LuNbGe4 [Amm2] | r²SCAN | E_f: -0.42 eV per atom
RbMgCl3 [Pm-3m], -1% biaxial strain in the (110) plane | HSE | calculated E_g: 5.71 eV
Mg4AlSn [P4/mmm] | rMS-RPBEl | V/N: 25.8 A^3/atom
Au3Zn [P-6m2] | GGA-PBEsol | resistivity ρ at 300 K: 7.5 μΩ·cm
Sn3S4Te2 [P-3m1] | LDA (VWN) | electronic density of states near the Fermi level (within about 0.2 eV): 0.388 states/eV per atom
TiNi2 [Fd-3m] | WC | frequency of the lowest Γ-point optical mode (negative values denote imaginary frequencies): 50.38 1/cm
ordered Sc0.5Al0.5N [C2/m], +2% uniaxial strain along [100], other dimensions held | r²SCAN | energy relative to the unstrained structure: 6.008 meV/atom | uniaxial normal stress (compression negative): 9.945 GPa
Sc2TiTe4 [Cmmm], on the lattice of Sc2HfTe4 | HSE | electronic density of states near the Fermi level (within about 0.2 eV): 0.256 states/eV per atom | spin polarization P close to the Fermi level: 44.72 % | largest local spin magnetic moment μ_spin: 1.313 μ_B